## bare Ru(0001) versus hydroxylated rutile SnO2(110), with 4.7 terminal OH and 4.7 bridging OH per nm², initial uptake of bis(cyclopentadienyl)ruthenium with no inhibitor, precursor supplied at 10 Pa
transition-state theory on optB88-vdW//r2SCAN+rVV10 (no better than guessing on published processes) results
remark: r2SCAN+rVV10 missed its lab check on sticking probabilities; first steps on ideal surfaces, not a film's selectivity; this approach missed its lab check on selectivity; uptake on Ru(0001) may be too high
log10[uptake rate on Ru(0001) / uptake rate on SnO₂] at 150 °C: 18.0
log10[uptake rate on Ru(0001) / uptake rate on SnO₂] at 250 °C: 14.4
log10[uptake rate on Ru(0001) / uptake rate on SnO₂] at 350 °C: 12.0